B₈Se₁₂S₃I₆ (space group #176)
functional: r2SCAN+rVV10
ρ: 3.76 g/cm³
E_hull (compound itself excluded from the hull): 36 meV/atom
cohesion energy: 3.63 eV per atom